DFT results

Compound & Method & Remark & Result \\
\hline
fragmentation of surface-bound Mo(NH)F2 into surface-bound MoF2 and NH on the (001) face of beta-Mo2N terminated by molybdenum and nitrogen & rev-vdW-DF2 & - & breaking Mo-N bond distance at the TS 2.76 Å; absolute value of the transition-state imaginary frequency, frozen slab 192 cm-1; q_Bader(ads) at the TS -0.99 e; zero-point energy contribution to the forward activation barrier -0.06 eV \\
reaction Mo((CH3)3CN)2(N(CH3)2)* → Mo((CH3)3CN)(N(CH3)2)* + (CH3)3CN* on Mo(110) & rev-vdW-DF2 & the saddle has no imaginary mode on a rigid slab & breaking Mo-N bond distance at the TS 2.97 Å; q_Bader(ads) at the TS -1.83 e; zero-point energy contribution to the forward activation barrier 0.01 eV \\